cubic NiSi2 (nickel disilicide) (Fm-3m), randomly distributed substitutional Ni on Si sites, 2.9 per 100 lattice sites, or 4% of the Si sites / DFT-PBEsol / root-mean-square displacement of atoms from their ideal lattice positions: 0.10 Å / largest principal strain against the perfect crystal at equal volume (in any cell, uncertain by up to 2 points): 0.5 %
cubic W (tungsten) (Im-3m), oxygen atoms inserted at random interstitial positions, 3.0 per 100 lattice sites / DFT-PBEsol / root-mean-square displacement of atoms from their ideal lattice positions: 0.08 Å / largest principal strain against the perfect crystal at equal volume (in any cell, uncertain by up to 2 points): 0.4 % / average number of W neighbors per interstitial atom: 4.1
tetragonal Al3Zr (zirconium trialuminide) (I4/mmm), oxygen atoms inserted at random interstitial positions, D023 structure, 5.8 per 100 lattice sites / DFT-PBEsol / root-mean-square displacement of atoms from their ideal lattice positions: 0.10 Å / largest principal strain against the perfect crystal at equal volume (in any cell, uncertain by up to 2 points): 1.5 % / average number of Al neighbors per interstitial atom: 3 / average number of Zr neighbors per interstitial atom: 0.9
Al3Sc (Pm-3m), antisite disorder, long-range order parameter 0.74, where 1 is ordered and 0 random / DFT-PBEsol / root-mean-square displacement of atoms from their ideal lattice positions: 0.07 Å / largest principal strain against the perfect crystal at equal volume (in any cell, uncertain by up to 2 points): 0.3 %
tetragonal WSi2 (tungsten disilicide) (I4/mmm), randomly located tungsten vacancy defects (V_W), 12.2 per 100 lattice sites, or 37% of the W sites / DFT-PBEsol (remark: many defects may have changed form on relaxing; a cell changed shape, which a film might not allow) / root-mean-square displacement of atoms from their ideal lattice positions: 0.33 Å / largest principal strain against the perfect crystal at equal volume (in any cell, uncertain by up to 2 points): 3.2 %
Ta2N (P-3m1), randomly placed S atoms on N sites, 12.1 per 100 lattice sites, or 36% of the N sites / DFT-PBEsol / root-mean-square displacement of atoms from their ideal lattice positions: 0.17 Å / largest principal strain against the perfect crystal at equal volume (in any cell, uncertain by up to 2 points): 1.0 %
orthorhombic TiSi2 (titanium disilicide) (Fddd), randomly distributed substitutional Si on Ti sites, 11.9 per 100 lattice sites, or 36% of the Ti sites / DFT-PBEsol (remark: the lattice partly rebuilt itself on relaxing; a cell changed shape, which a film might not allow; not fully relaxed) / root-mean-square displacement of atoms from their ideal lattice positions: 0.44 Å / largest principal strain against the perfect crystal at equal volume (in any cell, uncertain by up to 2 points): 3.9 %
cubic HfN (hafnium nitride) (Fm-3m), randomly distributed substitutional C on N sites, 2.9 per 100 lattice sites, or 6% of the N sites / DFT-PBEsol / root-mean-square displacement of atoms from their ideal lattice positions: 0.01 Å / largest principal strain against the perfect crystal at equal volume (in any cell, uncertain by up to 2 points): 0.3 %
TaN (Fm-3m), randomly placed Cl atoms on N sites, 5.8 per 100 lattice sites, or 12% of the N sites / DFT-PBEsol (remark: the perfect host distorts too; part may come from the host's own distortion; the lattice partly rebuilt itself on relaxing; a cell changed shape, which a film might not allow) / root-mean-square displacement of atoms from their ideal lattice positions: 0.44 Å / largest principal strain against the perfect crystal at equal volume (in any cell, uncertain by up to 2 points): 11.0 %
orthorhombic Rh2Si (Pnma), randomly distributed substitutional Rh on Si sites, 6.2 per 100 lattice sites, or 19% of the Si sites / DFT-PBEsol (remark: the perfect host distorts too) / root-mean-square displacement of atoms from their ideal lattice positions: 0.13 Å / largest principal strain against the perfect crystal at equal volume (in any cell, uncertain by up to 2 points): 2.0 %
VSi2 (P6222), randomly placed V vacancies, 5.8 per 100 lattice sites, or 17% of the V sites / DFT-PBEsol / root-mean-square displacement of atoms from their ideal lattice positions: 0.08 Å / largest principal strain against the perfect crystal at equal volume (in any cell, uncertain by up to 2 points): 0.4 %
cubic RhSi (rhodium silicide) (P213), randomly located silicon vacancy defects (V_Si), 6.2 per 100 lattice sites, or 12% of the Si sites / DFT-PBEsol / root-mean-square displacement of atoms from their ideal lattice positions: 0.08 Å / largest principal strain against the perfect crystal at equal volume (in any cell, uncertain by up to 2 points): 0.2 %
cubic RuSi (ruthenium monosilicide) (Pm-3m), randomly located silicon vacancy defects (V_Si), 6.1 per 100 lattice sites, or 12% of the Si sites / DFT-PBEsol / root-mean-square displacement of atoms from their ideal lattice positions: 0.07 Å / largest principal strain against the perfect crystal at equal volume (in any cell, uncertain by up to 2 points): 0.2 %
orthorhombic NiSi (nickel monosilicide) (Pnma), carbon atoms inserted at random interstitial positions, 6.2 per 100 lattice sites, begun on the site that a learned potential chose / DFT-PBEsol (remark: the interstitials may not be on their most stable site; many defects may have changed form on relaxing; a cell changed shape, which a film might not allow) / root-mean-square displacement of atoms from their ideal lattice positions: 0.36 Å / largest principal strain against the perfect crystal at equal volume (in any cell, uncertain by up to 2 points): 3.2 % / average number of Si neighbors per interstitial atom: 3.4 / average number of Ni neighbors per interstitial atom: 2.1
cubic Mo (molybdenum) (Im-3m), randomly distributed substitutional Si on Mo sites, 12.0 per 100 lattice sites / DFT-PBEsol / root-mean-square displacement of atoms from their ideal lattice positions: 0.05 Å / largest principal strain against the perfect crystal at equal volume (in any cell, uncertain by up to 2 points): 0.3 %
cubic RuAl (ruthenium aluminide) (Pm-3m), randomly distributed substitutional Ru on Al sites, 11.8 per 100 lattice sites, or 24% of the Al sites / DFT-PBEsol / root-mean-square displacement of atoms from their ideal lattice positions: 0.11 Å / largest principal strain against the perfect crystal at equal volume (in any cell, uncertain by up to 2 points): 0.6 %
W5Si3 (I4/mcm), randomly placed W vacancies, 6.2 per 100 lattice sites, or 10% of the W sites / DFT-PBEsol / root-mean-square displacement of atoms from their ideal lattice positions: 0.11 Å / largest principal strain against the perfect crystal at equal volume (in any cell, uncertain by up to 2 points): 0.4 %
cubic TiN (titanium nitride) (Fm-3m), randomly distributed substitutional H on N sites, 2.9 per 100 lattice sites, or 6% of the N sites / DFT-PBEsol / root-mean-square displacement of atoms from their ideal lattice positions: 0.03 Å / largest principal strain against the perfect crystal at equal volume (in any cell, uncertain by up to 2 points): 0.2 %
orthorhombic TiSi (titanium monosilicide) (Pnma), randomly distributed substitutional Si on Ti sites, 12.0 per 100 lattice sites, or 24% of the Ti sites / DFT-PBEsol (remark: the lattice partly rebuilt itself on relaxing) / root-mean-square displacement of atoms from their ideal lattice positions: 0.49 Å / largest principal strain against the perfect crystal at equal volume (in any cell, uncertain by up to 2 points): 2.2 %
monoclinic AlCu (C2/m), randomly located aluminum vacancy defects (V_Al), 6.0 per 100 lattice sites, or 12% of the Al sites / DFT-PBEsol / root-mean-square displacement of atoms from their ideal lattice positions: 0.13 Å / largest principal strain against the perfect crystal at equal volume (in any cell, uncertain by up to 2 points): 2.0 %
cubic CoSi (cobalt monosilicide) (P213), randomly located silicon vacancy defects (V_Si), 12.0 per 100 lattice sites, or 24% of the Si sites, begun with parallel moments / DFT-PBEsol / root-mean-square displacement of atoms from their ideal lattice positions: 0.15 Å / largest principal strain against the perfect crystal at equal volume (in any cell, uncertain by up to 2 points): 0.7 %
Al2Y (Fd-3m), randomly placed Al atoms on Y sites, 5.9 per 100 lattice sites, or 18% of the Y sites / DFT-PBEsol / root-mean-square displacement of atoms from their ideal lattice positions: 0.10 Å / largest principal strain against the perfect crystal at equal volume (in any cell, uncertain by up to 2 points): 0.6 %
cubic RhAl (rhodium aluminide) (Pm-3m), atomic site-swapping disorder, long-range order parameter 0.51, where 1 is ordered and 0 random / DFT-PBEsol (remark: the lattice partly rebuilt itself on relaxing; a cell changed shape, which a film might not allow; not fully relaxed) / root-mean-square displacement of atoms from their ideal lattice positions: 0.39 Å / largest principal strain against the perfect crystal at equal volume (in any cell, uncertain by up to 2 points): 9.4 %
tetragonal Mo2N (dimolybdenum nitride) (I41/amd), randomly located molybdenum vacancy defects (V_Mo), 6.2 per 100 lattice sites, or 9% of the Mo sites / DFT-PBEsol (remark: the perfect host distorts too; even the perfect host changes shape in PBEsol, so it may not keep this structure) / root-mean-square displacement of atoms from their ideal lattice positions: 0.10 Å / largest principal strain against the perfect crystal at equal volume (in any cell, uncertain by up to 2 points): 1.9 %